crystal  space group  case  functional  result
TaNbN  P1, triclinic  -  PBE  density of electronic states g(E) within roughly 0.4 eV on either side of the Fermi level 0.389 states/eV per atom
ordered Sn0.5Ge0.5  F-43m, cubic  indium on the tin site (In_Sn), 1 in 16  PBEsol  cell parameter a 6.113 angstrom; avg. dopant–NN distance (4 neighbors) 2.622 angstrom; volume change per atom -0.164 %
Ge2Sb2SeS4  Cm, monoclinic  -  MACE-MPA-0 (machine-learned potential)  highest Gamma-point phonon wavenumber of the calculated cell 261.6 cm⁻¹
CSi3  P3m1, trigonal  -  SCAN  density of electronic states g(E) within roughly 0.4 eV on either side of the Fermi level 0.127 states/eV per atom
Zr2Sn3S5Se5  P3m1, trigonal  -  PET-OMat-S+D3(BJ) (machine-learned potential)  compression modulus 36 GPa
In2GaP3  P3m1, trigonal  -  PBE0@PBE  calculated band gap 2.0 eV
MgGeAs2  Pna21  (010) surface, 8.4 Å film  PBEsol  calculated band gap 1.0 eV
y-Y2Si2O7  -  aluminum on the silicon site (Al_Si) (site 2 of 2), 1 in 8  PBEsol  substitutional energy 3.0 eV
ordered Mg0.25Zn0.75O  Pm-3m, cubic  -  MACE-MPA-0 (machine-learned potential)  ΔE_f -1.8 eV per atom
Zn3SSeTe  P3m1, trigonal  (11-20)-oriented surface, 6.1 Å film  PBEsol  calculated band gap 1.9 eV
GaSb  -  (11-20)-oriented film, about 8 Å thick, with As for the outermost Sb  PBE+D4  ionisation energy 4.9 eV
YCuAs2  P4/nmm  (100) surface, 7.7 Å film  vdW-DF  E_vac − E_F 3.9 eV